Computed values

stannite ZnCu₂GeS₄, Cl substituting for S (Cl_{S}), with 3.12% chlorine by HSE06 hybrid DFT → theoretical width of the largest electronic gap close to EF 0.944 eV, theoretical occupied-unoccupied gap 0.944 eV, cell spin magnetic moment 1 Bohr magnetons, maximum spin magnetic moment on a single atom 0.229 Bohr magnetons [measured: undoped ZnCu2GeS4 (stannite, I-42m): band gap 2.25 eV (300 K, direct)]
trigonal ordered Ga₀.₇₅Al₀.₂₅P (space group No. 156), Ni substituting for Al (Ni_{Al}) (site 1 of 2), 1 of 6 replaced by B1WC (remark: doubtful: the moment doesn't fit the electron count, so bands are partly filled on this k-mesh) → theoretical width of the largest electronic gap close to EF 0.702 eV, theoretical occupied-unoccupied gap 0.000 eV, cell spin magnetic moment 1.501 Bohr magnetons, maximum spin magnetic moment on a single atom 1.007 Bohr magnetons
monoclinic Y₂K₄Sb₂Se₇I (space group No. 8), dopants on nearby sites by HSE06 hybrid DFT → theoretical width of the largest electronic gap close to EF 1.631 eV, theoretical occupied-unoccupied gap 1.631 eV
tetragonal Ga₂In₅N₇ (space group No. 119) by r2SCAN+rVV10 → theoretical width of the largest electronic gap close to EF 0.215 eV, theoretical occupied-unoccupied gap 0.215 eV
CrAuSe4 (space group P2/m), neutral Se vacancy (next to 2 Cr and 1 Se), 24-atom cell by HSE06 hybrid DFT → theoretical width of the largest electronic gap close to EF 0.275 eV, theoretical occupied-unoccupied gap 0.275 eV, cell spin magnetic moment 0.000 Bohr magnetons, maximum spin magnetic moment on a single atom 3.238 Bohr magnetons
trigonal S (space group No. 145), substitutional Co (Co_{S}) (site 2 of 2), 1 of 27 replaced by GW (G₀W₀@r2SCAN) → theoretical width of the largest electronic gap close to EF 2.011 eV, theoretical occupied-unoccupied gap 2.011 eV [measured: undoped S (Fddd): band gap 2.65 eV (direct)]
rhombohedral AlIn₂ScO₆ (space group No. 146), Sn substituting for Al (Sn_{Al}), 1 of 4 replaced by DFT (PBEsol) → theoretical width of the largest electronic gap close to EF 2.380 eV, theoretical occupied-unoccupied gap 0.000 eV
triclinic SnZnCu₂S₃Se (space group No. 1), Te substituting for S (Te_{S}) (site 2 of 3), 1 of 12 replaced by HSE06 hybrid DFT → theoretical width of the largest electronic gap close to EF 1.190 eV, theoretical occupied-unoccupied gap 1.190 eV
monoclinic ordered BiSbS₀.₅Te₂.₅ (space group No. 8), Se substituting for Te (Se_{Te}) (site 5 of 5), 1 of 15 replaced by PBE0 → theoretical width of the largest electronic gap close to EF 1.422 eV, theoretical occupied-unoccupied gap 1.422 eV
Mg2Pb3S5 (space group C2/m), Bi substituting for Pb (site 1 of 2), 1 in 12 by r2SCAN+rVV10 (remark: doubtful) → theoretical width of the largest electronic gap close to EF 0.500 eV
AuAlClBr3, I substituting for Br (site 2 of 3) in a sheet, 1 in 18 by HSEsol → theoretical width of the largest electronic gap close to EF 4.431 eV, theoretical occupied-unoccupied gap 4.431 eV
Mg7ZnO8 (space group Cm) by HSE06 hybrid DFT → theoretical width of the largest electronic gap close to EF 4.626 eV, theoretical occupied-unoccupied gap 4.626 eV